Calculated properties

Task: estimate the PBE result for the (110) face of Al5Ni4Co in P4/m (4.6 Å film).
Answer: calculated energy band gap 0.00 eV

Q: What does PW91 give for VMnC in I-4m2?
A: The calculated energy band gap is 0.00 eV.

Q: What does PBEsol+D3(BJ) give for the (010) surface of In3GaN4 in Cm (7.0 Å film)?
A: The calculated energy band gap is 0.73 eV.

Experiment gives bulk Au (Fm-3m) a band gap of 0 eV (a metal, no gap).
Q: What does rSCAN give for the (001) surface of Au in Fm-3m (10.2 Å film)?
A: The calculated energy band gap is 0.00 eV.